Computed values

| Crystal | Space group | Theory | Remark | Formation energy [eV/atom] |
|---|---|---|---|---|
| Pt$_4$Se$_{10}$V | C2/m, No. 12 | MACE-MPA-0 (machine-learned potential) | doubtful: it includes the strain energy of another functional's geometry | -0.40 |